Compound	Space group	Functional	Remark	ΔH_mix relative to Au2Pb (Fd-3m) and Au2Ge (Fd-3m) [meV per atom]
Au8PbGe3	P-4m2	PBEsol	doubtful: the cell and its end members may not have kept one structure	-9.988